Simulation summary

Q: What does rev-vdW-DF2 give for the elementary step *EtCp + *O → *cyclo[C(CHCH₃)CHCHCHCH] + *OH over Rh(111) (remark: not checked against measurements)?
A: The Δ_rE for separately adsorbed species is -0.17 eV.

Q: What does r2SCAN+rVV10 give for the reaction O-H* + Zr(NMe2)4 → O-Zr(NMe2)3* + HNMe2 (Zr(NMe2)4 = tetrakis(dimethylamido)zirconium) at a full inhibitor layer of bis(dimethylamino)dimethylsilane (bound by SiMe2(NMe2)2 + H* → SiC4H12N* + C2H7N; 2.1 per nm²), less one molecule per cell, on amorphous SiO2 with 4.1 OH per nm² (1.45 nm² cell) (remark: not checked against measurements; one patch of a glass that a learned potential made; the reference layer relaxed to a lower form; the slab has a lower form)?
A: The ΔE, separated reactants → adsorbed products is -2.10 eV and the reaction energy between isolated reactants and isolated products is -1.34 eV.

Task: estimate the CCSD(T)//PBE0-D3(BJ) result for the gas-phase reaction ScI2 → ScI + I (remark: not checked against measurements; a ground state's spin is unsure; the program warned about an electronic state).
Answer: bond dissociation energy at 298 K (as an enthalpy) 334.0 kJ mol⁻¹

Task: estimate the r²SCAN result for the Al(Si)-Feᵢ associate in diamond cubic elemental silicon (Fd3̄m, No. 227) (in its lowest form at each charge).
Answer: lowest principal value of the force dipole tensor at defect charge q = 0 (positive when it dilates the crystal) 3.4 eV, intermediate principal elastic dipole component, charge 0 (sign convention: positive = expansive) 4.0 eV and largest principal value of the elastic dipole tensor in charge state 0 (positive for lattice expansion) 6.1 eV

Task: estimate the r2SCAN+rVV10//rev-vdW-DF2 result for CHOH* → HCO* + H* on the Si-terminated (101̄1) surface of hexagonal MoSi₂ (remark: not checked against measurements).
Answer: Δ_rE for separately adsorbed species -0.84 eV

Q: What does r2SCAN+rVV10 give for w-Al₀.₆₇Sc₀.₃₃N:(Mg,O) with Mg substituting 8.33% of cations and O substituting 8.33% of anions (stress-free, one quasi-random Al28Sc16Mg4N44O4 cell, single domain) (remark: this method missed its lab check)?
A: The d33 is 33.8 pm/V, the d31 is -11.9 pm/V, the d15 is -2.2 pm/V and the effective thin-film piezoelectric constant d33,f, clamped in plane, along c is 16.28 pm/V.

Q: What does rev-vdW-DF2 give for ZrCl4 adsorbed on bare Al(111) (coverage 0.91 per nm², intact)?
A: The shortest bond length between an Zr atom of the adsorbate and an Al atom of the surface is 2.87 Å.

Q: What does CCSD(T)//ωB97X-D3(BJ) give for gaseous MnH2 (name: manganese dihydride) (remark: not checked against measurements; spin-contaminated)?
A: The electron affinity at the fixed neutral geometry is 0.27 eV, the AEA is 0.28 eV and the vertical electron detachment energy of the anion is 0.27 eV.